| Formula | Symmetry | Method | Remark | Result | measured |
|---|---|---|---|---|---|
| lead telluride (PbTe) | #194 | r2SCAN shifted to the HSE06 gap + spin-orbit coupling | - | index of refraction at 589 nm for light polarized perpendicular to the c-axis 3.19; refractive index nc at 589 nm 2.84 | PbTe (Fm-3m): refractive index 5.48 (at 18520 nm), refractive index 5.8 |
| Hf3ZrAs4 | P3m1 | DFT (r2SCAN) | - | imaginary dielectric function ε2 (interband only) at 3 eV 9.6; imaginary dielectric function ε2 (interband only) at 5 eV 10 | - |
| TiMn2Rh3 | #123 | DFT (r2SCAN) | metallic, and in good metals electrons carry most of the heat | Pugh's ductility index (B/G) 2.11; P-wave velocity VP 5.79 km/s; shear wave velocity 3.12 km/s; average speed of sound 3.48 km/s; TD 427 K; lower limit of lattice thermal conductivity 1.1 W/(m·K) | - |
| Hf4IrCu3 | Pmmm | DFT (r2SCAN) | - | mean Hf Bader volume 14.5 Å3; mean Ir Bader volume 24.4 Å3; mean Cu Bader volume 17.6 Å3 | - |
| ZrTiCoIr | F-43m | DFT (r2SCAN) | - | absolute value of the spin moment μS at the Co site (SOC included) 1.67 Bohr magnetons; absolute value of the spin moment μS at the Ir site (SOC included) 0.19 Bohr magnetons; net spin magnetisation including spin-orbit coupling 1.74 μB per formula unit | - |
| Y2Ir4GaGe3 | #115 | DFT (r2SCAN) | - | Re εr at 633 nm wavelength -0.46; Im(ε) at 633 nm 16 | - |
| K5CuAs2 | #194 | r2SCAN+rVV10 | - | hole effective mass mh* in the (001) plane 2.8 m_0; hole effective mass along c 13 m_0 | - |
| CaAcPS | #160 | r2SCAN+rVV10 shifted to the HSE06 gap | - | refractive index n (λ → ∞) 2.65; electronic part of the relative permittivity (εel) 7.01; real part of the complex refractive index at 589 nm 3.26; birefringence Δn at long wavelengths 0.067; refractive-index anisotropy at 589 nm 0.109; direct absorption edge (α = 1 μm⁻¹) 1.89 eV | - |
| KNaPtP2 | #63 | DFT (r2SCAN) | - | minimum P–P interatomic distance 2.18 Å; distance between the nearest platinum and phosphorus atoms 2.40 Å; distance between the nearest sodium and phosphorus atoms 2.89 Å; distance between the nearest potassium and phosphorus atoms 3.39 Å | - |
| Ti2WP2 | #127 | DFT (r2SCAN) | - | Bader partial charge averaged over Ti sites 1.39 e; Bader partial charge averaged over W sites 0.08 e; Bader partial charge averaged over P sites -1.43 e | - |
| Sr2I3Cl | C2/m | DFT (r2SCAN) | - | r²SCAN bandgap excluding SOC 4.16 eV | - |
| TlInGe2Br8 | #2 | r2SCAN+rVV10 | - | 4s orbital population per Ge atom (occupied states) 1.9; germanium 4s band centre (filled states only, valence band top at zero) -5.82 eV; 4p orbital population per Ge atom (occupied states) 1.7; 4p orbital population per Br atom (occupied states) 5.3; bromine 4p band centre (filled states only, valence band top at zero) -1.78 eV | - |
| Cu4OF6 | P42/nmc | r2SCAN+U | - | 3d orbital population per Cu atom (occupied states) 9.1; copper 3d band centre (filled states only, valence band top at zero) -2.69 eV; 2p orbital population per O atom (occupied states) 5.2; oxygen 2p band centre (filled states only, valence band top at zero) -2.63 eV; 2p orbital population per F atom (occupied states) 5.7; fluorine 2p band centre (filled states only, valence band top at zero) -2.92 eV | - |
| BaCu2(PO4)2 | #2 | r2SCAN+U | - | 2p orbital population per O atom (occupied states) 5.1; oxygen 2p band centre (filled states only, valence band top at zero) -2.94 eV | - |
| Tl2CaFe3F12 | #12 | r2SCAN+U | - | μ_0M_s 0.16 T | - |
| Y3RhZn2 | #65 | DFT (r2SCAN) | metallic, and in good metals electrons carry most of the heat | electronic thermal conductivity LσT at 300 K (Wiedemann–Franz) 18 W/(m·K); Pugh's ductility index (B/G) 2.17; P-wave velocity VP 4.44 km/s; shear wave velocity 2.37 km/s; average speed of sound 2.65 km/s; TD 283 K; lower limit of lattice thermal conductivity 0.66 W/(m·K) | - |